First-principles data

Compound	Space group	Case	expt.	Method	Remark	Result
trigonal Al4CuAg2Ir	#156	+0.5% (0001) biaxial strain	-	BEEF-vdW	-	electronic DOS in a window of about ±0.2 eV centered on the Fermi energy 0.241 states/eV per atom; E_strain 0.562 meV per atom; mean biaxial stress (tension positive) 1.145 GPa
Ti7Sn	I4/mmm	on the lattice of V7Sn	-	HISS	-	electronic DOS in a window of about ±0.2 eV centered on the Fermi energy 0.601 states/eV per atom
Rb2UBr6	Fm-3m	-	-	HSE06	doubtful	electronic DOS in a window of about ±0.2 eV centered on the Fermi energy 0.912 states/eV per atom; spin polarization P close to the Fermi level 100 %
hexagonal SnS2	#187	at the lattice parameters of MoS2	-	HSE06+D3(BJ)	-	electronic DOS in a window of about ±0.2 eV centered on the Fermi energy 0.196 states/eV per atom; average Fermi velocity 3.627 10⁵ m/s
cubic Ni4ZrSb	#216	-1.2% (001) biaxial strain	-	HSE06	-	electronic DOS in a window of about ±0.2 eV centered on the Fermi energy 0.118 states/eV per atom; spin polarization P close to the Fermi level -7.14 %; largest single-site spin moment (m_max) 0.465 μ_B
tetragonal Ni4Pd4Fe	#139	-1.5% (110) biaxial strain	-	r2SCAN	-	electronic DOS in a window of about ±0.2 eV centered on the Fermi energy 0.814 states/eV per atom; spin polarization P close to the Fermi level -68.33 %; largest single-site spin moment (m_max) 3.380 μ_B; E_strain 4.557 meV per atom; mean biaxial stress (tension positive) -3.731 GPa
tetragonal Br	#139	-	-	rev-vdW-DF2	-	electronic DOS in a window of about ±0.2 eV centered on the Fermi energy 0.449 states/eV per atom; average Fermi velocity 12.22 10⁵ m/s
hexagonal CdYbLi	#187	under uniaxial strain of -4.5% in the [11-20] direction	-	HSE06	-	electronic DOS in a window of about ±0.2 eV centered on the Fermi energy 0.539 states/eV per atom
Pt3Ge	I4/mcm	at 6 GPa	-	vdW-DF-cx	doubtful: the average over energy may be far from the value at the Fermi level itself, and can even change the other way	electronic DOS in a window of about ±0.2 eV centered on the Fermi energy 0.253 states/eV per atom
hexagonal BiTl3	#194	-	-	mBEEF	-	electronic DOS in a window of about ±0.2 eV centered on the Fermi energy 0.404 states/eV per atom
ZnAsP	P3m1	-	-	PBEsol	-	electronic DOS in a window of about ±0.2 eV centered on the Fermi energy 0.316 states/eV per atom; average Fermi velocity 9.202 10⁵ m/s
trigonal MoSiO2	#156	-	-	LDA	-	electronic DOS in a window of about ±0.2 eV centered on the Fermi energy 0.341 states/eV per atom; average Fermi velocity 5.563 10⁵ m/s
TiTaFeCo	F-43m	-3% biaxial strain in the (001) plane	-	LDA (VWN)	-	electronic DOS in a window of about ±0.2 eV centered on the Fermi energy 1.278 states/eV per atom; average Fermi velocity 2.712 10⁵ m/s; largest single-site spin moment (m_max) 0.000 μ_B
trigonal MoWNbS6	#156	-	-	HSE06+D3(BJ)	-	electronic DOS in a window of about ±0.2 eV centered on the Fermi energy 0.218 states/eV per atom; G_VRH 54.36 GPa; Hill Young's modulus E_H 131.1 GPa; elastic constant C11 256.3 GPa; elastic constant C12 68.14 GPa; elastic constant C13 14.85 GPa
tetragonal CoW4Nb5	#123	-	-	r2SCAN+SOC	not the ground state; doubtful	electronic DOS in a window of about ±0.2 eV centered on the Fermi energy 0.700 states/eV per atom
B2 AlPt	#221	-	-	mBEEF	-	electronic DOS in a window of about ±0.2 eV centered on the Fermi energy 0.318 states/eV per atom; average Fermi velocity 9.777 10⁵ m/s
tetragonal Bi2SnMg	#123	at the lattice parameters of CdSnBi2	-	LAK	doubtful	electronic DOS in a window of about ±0.2 eV centered on the Fermi energy 0.481 states/eV per atom; average Fermi velocity 8.027 10⁵ m/s
cubic Mn3Si	#223	ferromagnetic (111) sheets with alternating magnetization	Mn3Si (DO3, Fm-3m): ordered moment 0.19 μB (for Mn, A,C site)	PBEsol	-	electronic DOS in a window of about ±0.2 eV centered on the Fermi energy 1.456 states/eV per atom; largest single-site spin moment (m_max) 0.579 μ_B; E − E_FM (FM-initialized reference) 5.13 meV per Mn atom
tetragonal Zn3Ni2Ta	#123	-	-	HISS	-	electronic DOS in a window of about ±0.2 eV centered on the Fermi energy 0.336 states/eV per atom
tetragonal InAu2Sc3	#123	-	-	r2SCAN	-	electronic DOS in a window of about ±0.2 eV centered on the Fermi energy 0.649 states/eV per atom; G_VRH 34.76 GPa; Hill Young's modulus E_H 93.09 GPa; elastic constant C11 126.6 GPa; elastic constant C12 80.80 GPa; elastic constant C13 86.01 GPa
monoclinic Cu3AuPd	#15	-	-	OFR2	-	electronic DOS in a window of about ±0.2 eV centered on the Fermi energy 0.308 states/eV per atom
tetragonal La3GeN2	#139	-	-	r2SCAN	-	electronic DOS in a window of about ±0.2 eV centered on the Fermi energy 0.573 states/eV per atom
orthorhombic Sn2Pt4LuLa3	#38	-	-	HSE06	-	electronic DOS in a window of about ±0.2 eV centered on the Fermi energy 0.376 states/eV per atom
CrB-type ScSi	-	-	-	HSE12s	-	electronic DOS in a window of about ±0.2 eV centered on the Fermi energy 0.406 states/eV per atom; average Fermi velocity 5.747 10⁵ m/s
PtPdGeSi	Pm	-2% uniaxial strain along [001]	-	rSCAN	-	electronic DOS in a window of about ±0.2 eV centered on the Fermi energy 0.236 states/eV per atom
orthorhombic Ag4Au3Sr2	#69	under uniaxial strain of -0.75% in the [001] direction	-	r2SCAN+SOC	-	electronic DOS in a window of about ±0.2 eV centered on the Fermi energy 0.338 states/eV per atom
hexagonal ReMoTe4	#187	-	-	rev-vdW-DF2	-	electronic DOS in a window of about ±0.2 eV centered on the Fermi energy 0.664 states/eV per atom
cubic AlTa	#221	-	-	LDA	-	electronic DOS in a window of about ±0.2 eV centered on the Fermi energy 0.910 states/eV per atom
tetragonal Ga2Nb6C	#139	-	-	optPBE-vdW	-	electronic DOS in a window of about ±0.2 eV centered on the Fermi energy 0.695 states/eV per atom
monoclinic CoTi2Sb	#11	-	-	HISS	-	electronic DOS in a window of about ±0.2 eV centered on the Fermi energy 0.354 states/eV per atom
orthorhombic SnCoRhCaSi	#44	-	-	PBEsol	-	electronic DOS in a window of about ±0.2 eV centered on the Fermi energy 0.407 states/eV per atom
orthorhombic Y3Sc4Te	#65	-	-	LDA	-	electronic DOS in a window of about ±0.2 eV centered on the Fermi energy 1.757 states/eV per atom